Computed values

| formula | theory | relative energy E_rel (reference: P6222 structure) [meV atom⁻¹] |
|---|---|---|
| fluorite-type silica | r2SCAN | 1335 |